{"formula": "the reaction Mo((CH3)3CN)2(N(CH3)2)* → Mo((CH3)3CN)(N(CH3)2)* + (CH3)3CN* on Mo(321)", "xc": "optB88-vdW//rev-vdW-DF2", "remark": "the same calculation in rev-vdW-DF2 missed its lab check", "transition-state energy relative to the adsorbed reactant [eV]": 0.53}
{"formula": "reaction Ru(C2H5)Cp(CO)2* → RuCp(CO)2* + C2H5* on Ru(0001) precovered with 10.1 H per nm²", "case": "1.59 nm² cell", "xc": "r2SCAN+rVV10//rev-vdW-DF2", "remark": "the same calculation in rev-vdW-DF2 missed its lab check on clean surfaces' barriers; the search may have missed a lower arrangement of the layer", "transition-state energy relative to the adsorbed reactant [eV]": 0.52, "TS energy vs. gas-phase reactant [eV]": -2.40, "transition-state destabilisation relative to the clean surface, both energies referenced to the gas (positive = less stable) [eV]": 0.52}